Computed values

We ran transition-state theory on optB88-vdW//r2SCAN+rVV10 on the reaction O-H* + TiBr4 → O-TiBr3* + HBr on methylated a-SiO2 slab modeling SiOCH, bearing 2.8 Si-CH3 groups and 1.4 OH groups per nm² (surface cell area 1.45 nm², p = 10 Pa) (remark: r2SCAN+rVV10 missed its lab check on sticking probabilities; one patch of a glass that a learned potential made; the slab may have a lower form) and found that its log₁₀ of the net reaction rate per surface site (s⁻¹) at 150 °C, side reactions ignored is 1.9, its log₁₀ of the net reaction rate per surface site (s⁻¹) at 250 °C, side reactions ignored is 1.4, its log₁₀ of the net reaction rate per surface site (s⁻¹) at 350 °C, side reactions ignored is 1.0 and its log₁₀ of the net reaction rate per surface site (s⁻¹) at 450 °C, side reactions ignored is 0.8.